First-principles data

HSE06 gives a neutral Ga-site vacancy (V_Ga) (5-fold site) in intermetallic Ca2Ir4Ga3Sn [P-4m2] (30-atom cell) a density of states within about 0.4 eV of the Fermi level of 0.385 states/eV per atom.
r2SCAN gives the (100) surface plane of manganese iron boride (MnFe2B) [I-4] (8.3 Å film) a magnetic moment of 2.01 μB/atom.
HSE12 predicts that the (001) surface plane of titanium molybdenum germanide (Ti2MoGe6) [C222] (20.1 Å film) has a work function of 3.98 eV.
HSE06+D3(BJ) predicts that a neutral Cl-site vacancy (V_Cl) (1-fold site) in OsCl4 (osmium tetrachloride) [Cmmm] (30-atom cell) (remark: doubtful) has a calculated widest gap near the Fermi level of 1.126 eV.
HSE06 predicts that a Bi-for-P substitution (Bi_P) (site 1 of 2) in Al5P2As2Sb [R3m] (1 in 8) has a calculated widest gap near the Fermi level of 0.832 eV and a calculated gap between filled and empty levels of 0.832 eV.
HSE12s predicts that the intermetallic Pd5Sn(10-10) surface [R32] (4.2 Å film) has a calculated band gap of 0.00 eV.
optPBE-vdW predicts that the intermetallic Ba2Zn(101) surface [I4/mcm] (8.2 Å film) has a density of states within about 0.2 eV of the Fermi level of 1.589 states/eV per atom.
MACE-MPA-0 (machine-learned potential) predicts that zinc indium oxide (Zn2In2O5) [R3m] has an elastic constant C44 of 45.74 GPa, a Poisson's ratio (Hill average) of 0.350, a longitudinal speed of sound in a polycrystal of 5.675 km/s, a transverse speed of sound in a polycrystal of 2.722 km/s and an elastic Debye temperature of 382.8 K.
PBEsol gives a Sb-for-Sn substitution (Sb_Sn) in intermetallic Rh7Sn [Fm-3m] (1 in 4) a substitution energy of 0.16 eV.
PET-OMat-S (machine-learned potential) predicts that RhCu3Pd2 [P4/mmm] has a volume of 13.5 Å³/atom.
HSE06 gives the Al5P4As(010) surface [Cm] (7.8 Å film) an ionization potential of 6.19 eV.
LDA gives a Pd-for-Ir substitution (Pd_Ir) in intermetallic Ir2CuZn5 [I4/mmm] (1 in 8) (remark: doubtful: it includes the strain energy of another functional's geometry) a substitution energy of -0.53 eV.
r2SCAN gives the intermetallic Ni2Cu7(10-10) surface [P-31m] (3.7 Å film) a magnetic moment of 0.14 μB/atom.
HSE06 gives a (110)-oriented film of intermetallic Zr2MnRh (about 11 Å thick) a magnetic moment of 0.45 μB/atom.
HSEsol predicts that a Se-for-S substitution (Se_S) (site 3 of 5) in a sheet of Mo3S5Te (1 in 15) (remark: doubtful) has an electron affinity of 3.60 eV.
rev-vdW-DF2 predicts that a neutral Se vacancy (site 3 of 3) in Hf2Zr2S5Se3 [Pm] (24-atom cell) (remark: doubtful: the moment doesn't fit the electron count, so bands are partly filled on this k-mesh) has a net spin moment of the cell of 1.544 μB and a largest spin moment on one atom of 0.256 μB.
LDA gives an In-for-Ti substitution (In_Ti) in vacancy-ordered double perovskite rubidium hexabromotitanate(IV) (1 in 4) (remark: doubtful: it includes the strain energy of another functional's geometry) a substitution energy of 3.26 eV.
r2SCAN predicts that the intermetallic WPt4Cu3(100) surface [I4/mmm] (9.7 Å film) has a work function of 5.13 eV.
PBEsol gives the intermetallic MgLaPd2(10-10) surface [R-3m] (7.8 Å film) a surface energy of 1.17 J/m2.
HSEsol predicts that Ge substituting for Ga in Mn2Co3Ga [P-3m1] (1 in 6) has a density of states within about 0.4 eV of the Fermi level of 0.397 states/eV per atom, a spin polarisation near the Fermi level of -24.04 %, a net spin moment of the cell of 65.43 μB and a largest spin moment on one atom of 3.502 μB.
PET-OMat-S (machine-learned potential) gives Y substituting for U in UCu2Ge2 [I4/mmm] (1 in 5) a substitution energy of -1.57 eV.
r2SCAN gives the (001) surface plane of indium gallium aluminum oxide (InGaAl2O6) [C2/c] (10.4 Å film) a surface energy of 1.16 J/m2.
PBEsol gives palladium cobalt copper oxide (Pd2CoCuO4) [P2/m] a density of states within about 0.4 eV of the Fermi level of 0.620 states/eV per atom, a spin polarisation near the Fermi level of -13.22 % and a largest spin moment on one atom of 0.466 μB.
r2SCAN gives KGeVCl6 [P312] a largest spin moment on one atom of 2.081 μB.
PET-OMAD-S (machine-learned potential) gives a neutral Sn-on-Cu antisite defect (Sn_Cu) in copper tin oxide (Cu6SnO8) [Fm-3m] (30-atom cell, from the pure elements) a formation energy of -0.80 eV.
AM05 gives a Pb-for-In substitution (Pb_In) in magnesium silver indium telluride (Mg2AgInTe4) [I-42m] (1 in 5) (remark: doubtful: the moment doesn't fit the electron count, so bands are partly filled on this k-mesh) a calculated widest gap near the Fermi level of 0.663 eV and a calculated gap between filled and empty levels of 0.000 eV.
r2SCAN+SOC predicts that Au2Zn2In [I4/mmm] has a density of states within about 0.4 eV of the Fermi level of 0.314 states/eV per atom.
r2SCAN gives the (11-20) surface of KBiSe2 [R3m] (8.4 Å film) an electron affinity of 2.54 eV.
PBEsol predicts that a Si-for-As substitution (Si_As) in strontium arsenide (Sr5As3) [P63/mcm] (1 in 12) has a density of states within about 0.4 eV of the Fermi level of 0.269 states/eV per atom.
HSEsol gives a (010) film of FeCo2B (about 10 Å thick, with Ni for the outermost Co) a calculated band gap of 0.00 eV.
HISS predicts that the (100) surface plane of manganese gallium boride (MnGaB) [Cmmm] (8.4 Å film) (remark: doubtful) has a work function of 4.36 eV.
PBEsol+DMFT gives a S-for-O substitution (S_O) in NaPdO6I [P312] (16.7% S) a largest lasting moment of a d shell in the paramagnet of 0.021 μB and a largest instantaneous moment of a d shell of 1.099 μB.